Calculated properties

At the r2SCAN level, Mg on Zr's site in monoclinic ZrO2 [P21/c] (charge 0, C1 symmetry) shows a mean distance from Mg to 4 O neighbours (for the defect's Mg) of 2.073 Å, a bond length O-O (at the defect) of 1.488 Å and a net spin moment of 0 μB.